Computed values

Experimentally, SiC (4H, P63mc) has a band gap of 3.26 eV (below 5 K). According to HSE06, orthorhombic SiC (space group Cmc21) has a calculated bandgap of 2.9 eV. At the HSE06 level, cubic TiSb (space group P213) shows a calculated bandgap of 0.0 eV. In the lab, bulk LaCo2P2 (I4/mmm) shows a band gap of 0 eV (a metal, no gap). According to PBEsol, the (100) facet of tetragonal LaCo2P2 (space group P4/nmm) (6.0 Å film) has a calculated bandgap of 0.0 eV. According to PBEsol, Zr2Co2Al (space group C2/m) (remark: doubtful: it relaxed to a cell whose proportions differ from the given one's by over 8%) has a calculated bandgap of 0.0 eV. According to r²SCAN, the (110) facet of tetragonal ordered Ga0.2Al0.8N (space group I4/m) (18.3 Å film) has a calculated bandgap of 2.9 eV. According to r2SCAN+rVV10, the (100) facet of tetragonal Co2WSi2 (space group I4/mmm) (7.0 Å film) has a calculated bandgap of 0.0 eV. At the r²SCAN level, tetragonal Ti4NiCu (space group P4/mmm) shows a calculated bandgap of 0.0 eV. At the BEEF-vdW level, the (001) surface of RbSbO2 (space group C2/c) (9.3 Å film) shows a calculated bandgap of 2.4 eV. According to HSE12, the (010) facet of laurionite-type BaHOCl (7.1 Å film) has a calculated bandgap of 5.8 eV. According to HSE06, the (10-10) surface of Mg2NiSi (space group P63/mmc) (3.5 Å film) has a calculated bandgap of 0.0 eV. According to r²SCAN, the (010) surface of TaSn2 (space group Fddd) (4.9 Å film) has a calculated bandgap of 0.0 eV. At the HSE06 level, tetragonal Ti2NbRh3 (space group P4/mmm) shows a calculated bandgap of 0.0 eV. At the HISS level, tetragonal Ti4AuIn3 (space group P4/mmm) shows a calculated bandgap of 0.0 eV. At the r²SCAN level, the (10-10) facet of trigonal MgPd3Cu2 (space group P-3m1) (14.7 Å film) shows a calculated bandgap of 0.0 eV. According to HSE06, the (100) facet of tetragonal HfTiNiSi2 (space group I-4m2) (7.6 Å film) has a calculated bandgap of 0.0 eV. According to HSE06, rhombohedral SrAgIn2 (space group R-3m) has a calculated bandgap of 0.0 eV.